- 3-layer stack of BN in Ab Ca Ab stacking, stacking read from the bottom up, capitals denote anions, electrostatically doped in a symmetric double-gate geometry, carrier temperature 300 K, ions clamped: rev-vdW-DF2 with spin-orbit coupling (remark: not checked against measurements; rough if the carriers fill a light pocket) Fermi level relative to the valence band maximum at a hole density of 3×10¹³ cm⁻² 12 meV, Fermi level relative to the valence band maximum at a hole density of 1×10¹³ cm⁻² 48 meV, Fermi level relative to the valence band maximum at a hole density of 0.3×10¹³ cm⁻² 78 meV